Task: estimate the a mean-field microkinetic model on rev-vdW-DF2 (worse than guessing on published processes) result for thermal ALD of TiSi2 films on a (021)-oriented, Si-terminated C49-TiSi2 substrate (axes a < c < b) by successive exposures to TiCl4 and SiH3N(CH3)2 (doses: 10 Pa for 2 s then 100 Pa for 10 s, with 5 s purges) (remark: this model missed its lab check; no growth of TiSi2, with solid C favoured; that may be false, as this functional puts deposition too far uphill).
Answer: net areal density of Si atoms added per cycle at 200 °C 0.00 atoms/nm², net areal density of Ti atoms added per cycle at 200 °C 0.00 atoms/nm², net areal density of Si atoms added per cycle at 300 °C 0.00 atoms/nm², net areal density of Ti atoms added per cycle at 300 °C 0.00 atoms/nm², net areal density of Si atoms added per cycle at 400 °C 0.020 atoms/nm² and net areal density of Ti atoms added per cycle at 400 °C 0.0099 atoms/nm²